Formula & System & Method & Remark & ¹⁷O C_Q [MHz] \\
\hline
amorphous InGaZnO4 (cooled at 270 K/ps) & O atom (bonded to 2 In and 2 Ga at 1.86 to 2.50 Å), defect-free, quenched sample 2 & r²SCAN with semicore states & such values missed their lab check; a learned potential made the glass & 3.64 \\